breakdown of CCHCHCHCCHCHC* into CHCHCHC* and CCHCHC* on an Rh(111) surface carrying a preadsorbed I layer of 3.0 atoms per nm², lateral cell area: 1.01 nm² by harmonic transition-state theory on r2SCAN+rVV10//rev-vdW-DF2 (remark: the same calculation in rev-vdW-DF2 missed its lab check on clean surfaces' barriers; the slab's lower magnetic state isn't used) -> log10 of the forward rate constant in s⁻¹ (200 °C) 0.6, log10 of the forward rate constant in s⁻¹ (300 °C) 2.9, log10 of the forward rate constant in s⁻¹ (400 °C) 4.6, log10 of the backward rate constant in s⁻¹ (300 °C, per site at unit coverages) -0.9